Calculated properties

Within PBEsol on HSE06 geometries, a Cd_Sn center in rutile SnO₂ (q = -1, S = 1/2, ~C_2h) is found to have a net spin on all the Cd atoms of 0.14 electrons, a net spin on all the O atoms of 0.86 electrons and a net spin on all the Sn atoms of 0.00 electrons.